DFT results

Ti5InC4 (R3m, #160) by r²SCAN -> magnetic moment per atom 0.00 μB per atom
NaU3O8 (P-62m) by r2SCAN+rVV10 -> density 8.35 g/cm3, ΔE vs. competing phases 38 meV atom⁻¹, cohesive energy Ec 6.85 eV atom⁻¹